Calculations on the Sc2TiIr5B2(211) surface in #127 with r²SCAN yield a γ_surf of 2.37 J/m^2.